First-principles data

Task: estimate the DFT-HSE06 result for tetragonal CS2 (carbon bisulfide) (space group P4_2/mnm, No. 136).
Answer: calculated electronic band gap 3.77 eV